{"compound": "theta-aluminum oxide", "system": "F–N complex (F_O–N_O), -1 charge state, spin-1/2, at O sites with 3 and 4 Al neighbors at average distances of 1.83 and 1.93 Å respectively, near-C1 symmetry", "method": "PBEsol on HSE06 geometries", "remark": "this charge is never the stable one", "net spin on all the Al atoms [electrons]": 0.53, "net spin on all the F atoms [electrons]": 0.07, "net spin on all the N atoms [electrons]": 0.00, "net spin on all the O atoms [electrons]": 0.40}
{"compound": "wurtzite aluminum nitride", "system": "S–Ti complex (S_N–Ti_Al), defect charge 0, total spin 1, approximate point group C3v", "method": "r²SCAN on HSE06 geometries", "net spin on all the Al atoms [electrons]": 0.24, "net spin on all the N atoms [electrons]": 0.24, "net spin on all the S atoms [electrons]": 0.08, "net spin on all the Ti atoms [electrons]": 1.43}